Si diffusion along the coincidence interface of Ru(0001) with Si-terminated 3C-SiC(111), surface cell ratio 4:3, misorientation 30°, ε1 = 1.4% and ε2 = 1.4% in SiC | RPBE (remark: the same calculation in r2SCAN missed its lab check; an idealized interface) | E(substitutional Si) − E(most stable Si state there): 0.00 eV | energy of the Si_Ru–V_Ru pair relative to the most stable Si state there: 1.73 eV | energy difference between the Si interstitial or interstitialcy and the most stable state of Si there: 2.16 eV